Calculated properties

compound & symmetry & method & result \\
\hline
Y$_{6}$O$_{5}$F$_{8}$ & P2$_{1}$/c, No. 14 & r2SCAN meta-GGA & hole effective mass along the b axis 0.77 m_e; hole effective mass along [100] 17 m_e \\
Ba$_{3}$Lu$_{2}$MoO$_{9}$ & P-3m1, No. 164 & r2SCAN meta-GGA & hole effective mass in the ab plane 1.3 m_e; hole effective mass along the c axis 2.1 m_e \\
ZnSnF$_{6}$ & R-3, No. 148 & r2SCAN meta-GGA & hole effective mass in the ab plane 4.1 m_e; hole effective mass along the c axis 2.5 m_e \\
Tl$_{2}$Mg(SO$_{4}$)$_{2}$·6H$_{2}$O & P2$_{1}$/c, No. 14 & r2SCAN meta-GGA & valence-band hole effective mass at an angle of 19° to the reciprocal axis c* 5.1 m_e; hole effective mass along the b axis 7.9 m_e; hole eff. mass (19° from a) 7.9 m_e \\
LiSrBi & Pnma, No. 62 & r2SCAN+rVV10 & hole effective mass along [100] 0.14 m_e; hole effective mass along the c axis 0.51 m_e; hole effective mass along the b axis 0.81 m_e \\
Rb$_{2}$NaLaBr$_{6}$ & P2$_{1}$/c, No. 14 & r2SCAN+rVV10 & hole mass 4° off [10−1] 14 m_e; m$_{h}$ at 24° to the (100) plane normal 17 m_e; hole effective mass along the b axis 18 m_e \\
Ag$_{2}$GeO$_{2}$F$_{2}$ & C2/m, No. 12 & r2SCAN meta-GGA & hole eff. mass (8° from a) 2.0 m_e; valence-band hole effective mass at an angle of 8° to the reciprocal axis c* 6.9 m_e; hole effective mass along the b axis 19 m_e \\
SrPb$_{2}$SnBr$_{8}$ & P2/m, No. 10 & r2SCAN+rVV10 & hole mass 12° off [101] 0.67 m_e; hole effective mass along the b axis 0.74 m_e; hole mass 14° off [10−1] 2.3 m_e \\
Y$_{3}$AuS$_{6}$ & P-1, No. 2 & r2SCAN meta-GGA & hole effective mass at 5° from the b axis 0.30 m_e; hole eff. mass (15° from a) 2.7 m_e; valence-band hole effective mass at an angle of 10° to the reciprocal axis c* 12 m_e \\
LaNd$_{3}$O$_{6}$ & R-3, No. 148 & r2SCAN meta-GGA & hole effective mass in the ab plane 5.5 m_e; hole effective mass along the c axis 7.0 m_e \\
SrCeBr$_{6}$ & C2/m, No. 12 & r2SCAN+rVV10 & hole effective mass along the b axis 2.6 m_e; out-of-plane hole effective mass (⊥ ab) 2.9 m_e; hole effective mass along [100] 8.5 m_e \\
Ba$_{3}$Sn$_{2}$VO$_{9}$ & C2/m, No. 12 & r2SCAN+U & hole mass 26° off [10−1] 7.1 m_e; hole effective mass along the b axis 8.7 m_e; hole mass 6° off [101] 11 m_e \\
ZnSbF$_{5}$ & C2/c, No. 15 & r2SCAN meta-GGA & m$_{h}$ at 7° to the (100) plane normal 1.1 m_e; effective mass of holes at 7° to the c-axis 4.2 m_e; hole effective mass along the b axis 14 m_e \\
Li$_{3}$PaBr$_{2}$Cl$_{6}$ & C2/m, No. 12 & r2SCAN+rVV10 & hole effective mass along [100] 2.9 m_e; hole effective mass along the b axis 11 m_e; out-of-plane hole effective mass (⊥ ab) 48 m_e \\
FeF3 & P6/mmm & r2SCAN+U & hole effective mass in the ab plane 4.2 m_e; hole effective mass along the c axis 6.5 m_e \\
MgCo$_{5}$MnO$_{12}$ & P1, No. 1 & r2SCAN+U+rVV10 & hole eff. mass (19° from a) 3.3 m_e; effective hole mass at 19 degrees from the direction perpendicular to the a–c plane 4.2 m_e \\
Ba$_{4}$SiP$_{4}$ & P4$_{2}$/nmc, No. 137 & r2SCAN+rVV10 & hole effective mass in the ab plane 1.0 m_e; hole effective mass along the c axis 0.91 m_e \\
ZnSnSbP & I212121 & r2SCAN+rVV10 & hole effective mass along the b axis 0.15 m_e; hole effective mass along [100] 0.22 m_e; hole effective mass along the c axis 0.39 m_e \\
Na$_{2}$PbPuF$_{8}$ & Pmmm, No. 47 & r2SCAN meta-GGA & hole effective mass along [100] 1.5 m_e; hole effective mass along the b axis 3.6 m_e \\
C$_{7}$H$_{8}$N$_{2}$S & P2$_{1}$/c, No. 14 & r2SCAN+rVV10 & m$_{h}$ at 6° to the (100) plane normal 9.4 m_e; hole effective mass along the b axis 20 m_e; effective mass of holes at 6° to the c-axis 31 m_e \\
SrIr$_{4}$Ga$_{2}$Ge$_{4}$ & I-42m, No. 121 & r2SCAN meta-GGA & hole effective mass in the ab plane 0.47 m_e; hole effective mass along the c axis 0.24 m_e \\
IrBrCl$_{2}$ & Cm, No. 8 & r2SCAN+rVV10 & hole effective mass along the b axis 1.8 m_e; hole mass 16° off [10−1] 2.0 m_e; hole mass 19° off [101] 4.8 m_e \\
KPuGeS$_{3}$ & P2$_{1}$/m, No. 11 & r2SCAN+rVV10 & hole effective mass along the b axis 5.8 m_e; hole mass 2° off [101] 45 m_e \\
AlTeBr & P2$_{1}$/c, No. 14 & r2SCAN+rVV10 & hole mass 6° off [10−1] 0.60 m_e; hole mass 4° off [101] 1.7 m_e; hole effective mass along the b axis 3.1 m_e \\